cubic perovskite BaLiF3 by r2SCAN+rVV10 (remark: without LO-TO splitting) → top zone-centre optical mode 393 1/cm
RuMoZr2 (Fm-3m, no. 225) by DFT (LDA) → density 9.29 g/cm³, N(EF) 0.95 per eV per atom
AlKO2 (P41212, no. 92), gap: HSE06, wavelength: 589, thickness: 500 by an independent-particle absorption spectrum (r2SCAN+rVV10, shifted to HSE06's gap) → calculated blueshift of the optical absorption onset from the electronic band gap 1.07 eV, refractive index at 589 nm 1.60, 589 nm birefringence 0.002 [observed: AlKO2 (cubic, Fd-3m): refractive index = 1.603 (single crystal, at 589 nm)]
Sn2In6Ca (Fmmm, no. 69) by DFT-r2SCAN → average 700–1350 nm optical absorption per particle volume for a small spherical nanoparticle in water 1.5 μm² per μm³, average 400–700 nm optical absorption per particle volume for a small spherical nanoparticle in water 7.8 μm² per μm³
LaCsS2 (R-3m, no. 166) by r2SCAN+rVV10 → calculated direct band gap 2.93 eV
La2Ru2I (P63/mmc) by DFT-PBEsol → signed spin polarisation of the current (majority +, minority −) 0.0 %, plasma frequency anisotropy ωp,mid/ωp,min 2.7
SnGeS3 (Cc, no. 9) by r2SCAN+rVV10 → static dielectric constant ε0 11.1
Sn5Sr13Te18 (Cm, no. 8) by DFT-HSE06 → calculated direct band gap 1.46 eV
CaPt3Au2 (P6/mmm) by DFT-r2SCAN → formation energy per atom -0.52 eV atom⁻¹
Cu2NaP2 (I4/mmm, no. 139) by DFT-PBE → density 4.59 g/cm³, energy above the convex hull of competing phases -66 meV/atom, cohesive energy (E_coh) 3.32 eV atom⁻¹, N(EF) 0.22 per eV per atom
LaCsSe6 (P4/nbm, no. 125) by DFT-r2SCAN → formation energy per atom -1.00 eV atom⁻¹
HfAl4C4 (P-3m1) by DFT-PBEsol → PBEsol orientation-averaged coefficient of linear thermal expansion α at 300 K in the full quasiharmonic approximation 6.0 10⁻⁶/K, fraction of the positive thermal expansion canceled by negative-Grüneisen modes at 300 K (PBEsol) 1 %
In3Cs2 (I4/mmm, no. 139) by DFT-r2SCAN → density 4.98 g/cm³, energy above the convex hull of competing phases -16 meV/atom, cohesive energy (E_coh) 2.02 eV atom⁻¹, N(EF) 0.03 per eV per atom
NH4OF5 (C2, no. 5) by optB86b-vdW → cell volume per atom 11.3 Å³ per atom
CsSb2Br7 (I4/mmm, no. 139) by r2SCAN+rVV10 (remark: or more) → effective hole mass mh* along the direction of largest mass 50 m0
As8O13 (Pmn21, no. 31) by r2SCAN+D4 → cell volume per atom 15.9 Å³ per atom